Simulation summary

Zn₈Te₇Se (space group F-43m)
functional: HSE06 with spin-orbit coupling where it matters, averaged at 300 K, over all directions
mean hole mass in HSE06: 0.47 mₑ

Al72SbO72N23 (space group P3m1)
functional: r2SCAN
magnetic moment: 0.00 μB per atom